{"compound": "MgIn", "space_group": "P4/mmm", "method": "r2SCAN", "(1/ρ)(dρ/dT) at 300 K [% per K]": 0.35, "ρ(77 K) [micro-ohm cm]": 1.1, "electrical resistivity ρ at 300 K of a 8 nm wire oriented along the most favourable of the three axes [micro-ohm cm]": 11, "electronic mean free path λ at T = 300 K weighted by contribution to the current [nm]": 16, "transport relaxation time τtr (Drude model, 300 K) [fs]": 9.8, "κel at 300 K from the Wiedemann–Franz relation [W/m-K]": 140}
{"compound": "Y6S5", "space_group": "C2/m", "method": "r2SCAN", "(1/ρ)(dρ/dT) at 300 K [% per K]": 0.37, "ρ(77 K) [micro-ohm cm]": 9.2, "electrical resistivity ρ at 300 K of a 8 nm wire oriented along the most favourable of the three axes [micro-ohm cm]": 75, "electronic mean free path λ at T = 300 K weighted by contribution to the current [nm]": 5.0, "transport relaxation time τtr (Drude model, 300 K) [fs]": 11, "κel at 300 K from the Wiedemann–Franz relation [W/m-K]": 13}
{"compound": "Ca2Pt2Ga", "space_group": "C2/c", "method": "PBEsol + spin-orbit coupling", "(1/ρ)(dρ/dT) at 300 K [% per K]": 0.35, "ρ(77 K) [micro-ohm cm]": 9.4, "electrical resistivity ρ at 300 K of a 8 nm wire oriented along the most favourable of the three axes [micro-ohm cm]": 72, "electronic mean free path λ at T = 300 K weighted by contribution to the current [nm]": 11, "transport relaxation time τtr (Drude model, 300 K) [fs]": 21, "κel at 300 K from the Wiedemann–Franz relation [W/m-K]": 14}
{"compound": "Zr5C4N", "space_group": "R-3m", "method": "r2SCAN", "(1/ρ)(dρ/dT) at 300 K [% per K]": 0.50, "ρ(77 K) [micro-ohm cm]": 1.2, "electrical resistivity ρ at 300 K of a 8 nm wire oriented along the most favourable of the three axes [micro-ohm cm]": 44, "electronic mean free path λ at T = 300 K weighted by contribution to the current [nm]": 13, "transport relaxation time τtr (Drude model, 300 K) [fs]": 15, "κel at 300 K from the Wiedemann–Franz relation [W/m-K]": 35}
{"compound": "Y3Mg3PdCu2", "space_group": "P-62m", "method": "r2SCAN", "(1/ρ)(dρ/dT) at 300 K [% per K]": 0.35, "ρ(77 K) [micro-ohm cm]": 9.5, "electrical resistivity ρ at 300 K of a 8 nm wire oriented along the most favourable of the three axes [micro-ohm cm]": 39, "electronic mean free path λ at T = 300 K weighted by contribution to the current [nm]": 3.5, "transport relaxation time τtr (Drude model, 300 K) [fs]": 7.3, "κel at 300 K from the Wiedemann–Franz relation [W/m-K]": 15}
{"compound": "ScGeSe", "space_group": "P4/nmm", "method": "r2SCAN", "(1/ρ)(dρ/dT) at 300 K [% per K]": 0.36, "ρ(77 K) [micro-ohm cm]": 3.9, "electrical resistivity ρ at 300 K of a 8 nm wire oriented along the most favourable of the three axes [micro-ohm cm]": 32, "electronic mean free path λ at T = 300 K weighted by contribution to the current [nm]": 6.7, "transport relaxation time τtr (Drude model, 300 K) [fs]": 6.9, "κel at 300 K from the Wiedemann–Franz relation [W/m-K]": 30}
{"compound": "Ca4Pd5P5", "space_group": "Cmcm", "method": "PBEsol", "(1/ρ)(dρ/dT) at 300 K [% per K]": 0.37, "ρ(77 K) [micro-ohm cm]": 7.1, "electrical resistivity ρ at 300 K of a 8 nm wire oriented along the most favourable of the three axes [micro-ohm cm]": 42, "electronic mean free path λ at T = 300 K weighted by contribution to the current [nm]": 5.8, "transport relaxation time τtr (Drude model, 300 K) [fs]": 11, "κel at 300 K from the Wiedemann–Franz relation [W/m-K]": 15}
{"compound": "Y2PS", "space_group": "R-3m", "method": "r2SCAN", "(1/ρ)(dρ/dT) at 300 K [% per K]": 0.38, "ρ(77 K) [micro-ohm cm]": 1.9, "electrical resistivity ρ at 300 K of a 8 nm wire oriented along the most favourable of the three axes [micro-ohm cm]": 35, "electronic mean free path λ at T = 300 K weighted by contribution to the current [nm]": 11, "transport relaxation time τtr (Drude model, 300 K) [fs]": 12, "κel at 300 K from the Wiedemann–Franz relation [W/m-K]": 49}
{"compound": "Zr4CO", "space_group": "Pnc2", "method": "r2SCAN", "(1/ρ)(dρ/dT) at 300 K [% per K]": 0.39, "ρ(77 K) [micro-ohm cm]": 20, "electrical resistivity ρ at 300 K of a 8 nm wire oriented along the most favourable of the three axes [micro-ohm cm]": 130, "electronic mean free path λ at T = 300 K weighted by contribution to the current [nm]": 1.7, "transport relaxation time τtr (Drude model, 300 K) [fs]": 6.7, "κel at 300 K from the Wiedemann–Franz relation [W/m-K]": 4.9}
{"compound": "YAuSn", "space_group": "P63mc", "method": "PBEsol + spin-orbit coupling", "(1/ρ)(dρ/dT) at 300 K [% per K]": 0.35, "ρ(77 K) [micro-ohm cm]": 9.4, "electrical resistivity ρ at 300 K of a 8 nm wire oriented along the most favourable of the three axes [micro-ohm cm]": 120, "electronic mean free path λ at T = 300 K weighted by contribution to the current [nm]": 29, "transport relaxation time τtr (Drude model, 300 K) [fs]": 36, "κel at 300 K from the Wiedemann–Franz relation [W/m-K]": 16}
{"compound": "Nb3B4", "space_group": "Immm", "method": "r2SCAN", "(1/ρ)(dρ/dT) at 300 K [% per K]": 0.46, "ρ(77 K) [micro-ohm cm]": 0.66, "electrical resistivity ρ at 300 K of a 8 nm wire oriented along the most favourable of the three axes [micro-ohm cm]": 19, "electronic mean free path λ at T = 300 K weighted by contribution to the current [nm]": 11, "transport relaxation time τtr (Drude model, 300 K) [fs]": 15, "κel at 300 K from the Wiedemann–Franz relation [W/m-K]": 74}
{"compound": "Ir2ZnB2", "space_group": "I4/mmm", "method": "r2SCAN", "(1/ρ)(dρ/dT) at 300 K [% per K]": 0.40, "ρ(77 K) [micro-ohm cm]": 1.7, "electrical resistivity ρ at 300 K of a 8 nm wire oriented along the most favourable of the three axes [micro-ohm cm]": 28, "electronic mean free path λ at T = 300 K weighted by contribution to the current [nm]": 40, "transport relaxation time τtr (Drude model, 300 K) [fs]": 56, "κel at 300 K from the Wiedemann–Franz relation [W/m-K]": 70}
{"compound": "ZrPd2Pt5", "space_group": "I4/mmm", "method": "PBEsol + spin-orbit coupling", "(1/ρ)(dρ/dT) at 300 K [% per K]": 0.35, "ρ(77 K) [micro-ohm cm]": 6.8, "electrical resistivity ρ at 300 K of a 8 nm wire oriented along the most favourable of the three axes [micro-ohm cm]": 46, "electronic mean free path λ at T = 300 K weighted by contribution to the current [nm]": 5.0, "transport relaxation time τtr (Drude model, 300 K) [fs]": 13, "κel at 300 K from the Wiedemann–Franz relation [W/m-K]": 19}
{"compound": "Sc2Ni3Si", "space_group": "P63/mmc", "method": "r2SCAN", "(1/ρ)(dρ/dT) at 300 K [% per K]": 0.38, "ρ(77 K) [micro-ohm cm]": 2.8, "electrical resistivity ρ at 300 K of a 8 nm wire oriented along the most favourable of the three axes [micro-ohm cm]": 21, "electronic mean free path λ at T = 300 K weighted by contribution to the current [nm]": 7.5, "transport relaxation time τtr (Drude model, 300 K) [fs]": 20, "κel at 300 K from the Wiedemann–Franz relation [W/m-K]": 30}
{"compound": "Sc4RuZnGa2", "space_group": "R-3m", "method": "r2SCAN", "(1/ρ)(dρ/dT) at 300 K [% per K]": 0.36, "ρ(77 K) [micro-ohm cm]": 6.1, "electrical resistivity ρ at 300 K of a 8 nm wire oriented along the most favourable of the three axes [micro-ohm cm]": 63, "electronic mean free path λ at T = 300 K weighted by contribution to the current [nm]": 6.2, "transport relaxation time τtr (Drude model, 300 K) [fs]": 15, "κel at 300 K from the Wiedemann–Franz relation [W/m-K]": 19}
{"compound": "TbRu3B2", "space_group": "P6/mmm", "method": "r2SCAN", "(1/ρ)(dρ/dT) at 300 K [% per K]": 0.37, "ρ(77 K) [micro-ohm cm]": 6.3, "electrical resistivity ρ at 300 K of a 8 nm wire oriented along the most favourable of the three axes [micro-ohm cm]": 31, "electronic mean free path λ at T = 300 K weighted by contribution to the current [nm]": 3.3, "transport relaxation time τtr (Drude model, 300 K) [fs]": 6.3, "κel at 300 K from the Wiedemann–Franz relation [W/m-K]": 20}
{"compound": "ScNi4Si", "space_group": "Cmmm", "method": "r2SCAN", "(1/ρ)(dρ/dT) at 300 K [% per K]": 0.38, "ρ(77 K) [micro-ohm cm]": 1.9, "electrical resistivity ρ at 300 K of a 8 nm wire oriented along the most favourable of the three axes [micro-ohm cm]": 23, "electronic mean free path λ at T = 300 K weighted by contribution to the current [nm]": 7.6, "transport relaxation time τtr (Drude model, 300 K) [fs]": 15, "κel at 300 K from the Wiedemann–Franz relation [W/m-K]": 48}
{"compound": "SrCoB", "space_group": "P4/nmm", "method": "r2SCAN", "(1/ρ)(dρ/dT) at 300 K [% per K]": 0.43, "ρ(77 K) [micro-ohm cm]": 2.1, "electrical resistivity ρ at 300 K of a 8 nm wire oriented along the most favourable of the three axes [micro-ohm cm]": 38, "electronic mean free path λ at T = 300 K weighted by contribution to the current [nm]": 33, "transport relaxation time τtr (Drude model, 300 K) [fs]": 75, "κel at 300 K from the Wiedemann–Franz relation [W/m-K]": 39}
{"compound": "SrAg2Al5", "space_group": "Immm", "method": "r2SCAN", "(1/ρ)(dρ/dT) at 300 K [% per K]": 0.37, "ρ(77 K) [micro-ohm cm]": 2.0, "electrical resistivity ρ at 300 K of a 8 nm wire oriented along the most favourable of the three axes [micro-ohm cm]": 23, "electronic mean free path λ at T = 300 K weighted by contribution to the current [nm]": 13, "transport relaxation time τtr (Drude model, 300 K) [fs]": 13, "κel at 300 K from the Wiedemann–Franz relation [W/m-K]": 55}
{"compound": "Sc2MgIr4In", "space_group": "P4/mmm", "method": "r2SCAN", "(1/ρ)(dρ/dT) at 300 K [% per K]": 0.36, "ρ(77 K) [micro-ohm cm]": 0.94, "electrical resistivity ρ at 300 K of a 8 nm wire oriented along the most favourable of the three axes [micro-ohm cm]": 14, "electronic mean free path λ at T = 300 K weighted by contribution to the current [nm]": 26, "transport relaxation time τtr (Drude model, 300 K) [fs]": 30, "κel at 300 K from the Wiedemann–Franz relation [W/m-K]": 130}
{"compound": "La2NiPtP2", "space_group": "P-6m2", "method": "r2SCAN", "(1/ρ)(dρ/dT) at 300 K [% per K]": 0.36, "ρ(77 K) [micro-ohm cm]": 7.2, "electrical resistivity ρ at 300 K of a 8 nm wire oriented along the most favourable of the three axes [micro-ohm cm]": 50, "electronic mean free path λ at T = 300 K weighted by contribution to the current [nm]": 7.1, "transport relaxation time τtr (Drude model, 300 K) [fs]": 15, "κel at 300 K from the Wiedemann–Franz relation [W/m-K]": 18}
{"compound": "La2RhIn8", "space_group": "P4/mmm", "method": "r2SCAN", "(1/ρ)(dρ/dT) at 300 K [% per K]": 0.34, "ρ(77 K) [micro-ohm cm]": 4.3, "electrical resistivity ρ at 300 K of a 8 nm wire oriented along the most favourable of the three axes [micro-ohm cm]": 31, "electronic mean free path λ at T = 300 K weighted by contribution to the current [nm]": 9.0, "transport relaxation time τtr (Drude model, 300 K) [fs]": 11, "κel at 300 K from the Wiedemann–Franz relation [W/m-K]": 35}
{"compound": "C15 NaAu2", "method": "r2SCAN", "(1/ρ)(dρ/dT) at 300 K [% per K]": 0.34, "ρ(77 K) [micro-ohm cm]": 2.3, "electrical resistivity ρ at 300 K of a 8 nm wire oriented along the most favourable of the three axes [micro-ohm cm]": 33, "electronic mean free path λ at T = 300 K weighted by contribution to the current [nm]": 15, "transport relaxation time τtr (Drude model, 300 K) [fs]": 14, "κel at 300 K from the Wiedemann–Franz relation [W/m-K]": 71}
{"compound": "Sc3Sb2Te", "space_group": "Immm", "method": "PBEsol + spin-orbit coupling", "(1/ρ)(dρ/dT) at 300 K [% per K]": 0.37, "ρ(77 K) [micro-ohm cm]": 3.0, "electrical resistivity ρ at 300 K of a 8 nm wire oriented along the most favourable of the three axes [micro-ohm cm]": 33, "electronic mean free path λ at T = 300 K weighted by contribution to the current [nm]": 10, "transport relaxation time τtr (Drude model, 300 K) [fs]": 17, "κel at 300 K from the Wiedemann–Franz relation [W/m-K]": 36}